Computed values

B19 NbPt by r2SCAN meta-GGA -> average vibrational frequency of the niobium atoms 173 cm^-1, average vibrational frequency of the platinum atoms 122 cm^-1
triclinic La4Bi2O9 (P1) by r2SCAN meta-GGA -> average vibrational frequency of the lanthanum atoms 138 cm^-1, average vibrational frequency of the bismuth atoms 106 cm^-1, average vibrational frequency of the oxygen atoms 336 cm^-1
beta-CrPO4 by r2SCAN+U -> average vibrational frequency of the chromium atoms 309 cm^-1, average vibrational frequency of the phosphorus atoms 644 cm^-1, average vibrational frequency of the oxygen atoms 547 cm^-1
MnInCr4Se8 (F-43m) by r2SCAN meta-GGA -> average vibrational frequency of the manganese atoms 158 cm^-1, average vibrational frequency of the indium atoms 120 cm^-1, average vibrational frequency of the chromium atoms 209 cm^-1, average vibrational frequency of the selenium atoms 148 cm^-1